DFT results

Crystal & System & Functional & Remark & Result \\
\hline
P adatom defect in free-standing monolayer h-BN & - & hybrid DFT (HSE06) & such values missed their lab check & (0/+1) charge transition level above the VBM 0.74 eV; (+1/0) transition level referenced to vacuum -5.83 eV; (−1/0) charge transition level above the VBM 4.12 eV; (0/-1) transition level referenced to vacuum -2.44 eV \\
amorphous SiO2 with 4.1 OH per nm² & C atom (in C4H12N, which has no bond to the surface; bonded to 2 H, N and C; one of 2 alike) of reacted HNEt2 (turned into C4H12N (with H from the slab, with no bond to the surface)), coverage 0.69 per nm² & HSE06 ΔSCF on r2SCAN+rVV10 geometries & its lab check passed, but had no case like this; one small patch, and a learned potential made the glass; the surface is metastable, as it has a lower form; other products may be lower & C 1s binding energy (referenced to the vacuum level of the adsorbate-free surface, calibrated to one measured line) 292.29 eV \\